DFT-r2SCAN gives ZnNi3Mg2 (P6_3/mmc) a bulk modulus of 122 GPa.